DFT results

According to r²SCAN, TaN [Fm-3m] (in shear on (001) along [110], other stresses relaxed) (remark: in r2SCAN the structure is unstable, or nearly so, even before it's strained) has a distance between the Ta-N neighbours that the load stretches most (at 0% shear strain) of 2.198 Å, a distance between the Ta-N neighbours that the load stretches most (at 1.4% shear strain) of 2.198 Å, a distance between the Ta-N neighbours that the load stretches most (at 3.5% shear strain) of 2.199 Å, a distance between the Ta-N neighbours that the load stretches most (at 7% shear strain) of 2.204 Å, a distance between the Ta-N neighbours that the load stretches most (at 10.5% shear strain) of 2.213 Å and a distance between the Ta-N neighbours that the load stretches most (at 14% shear strain) of 2.224 Å.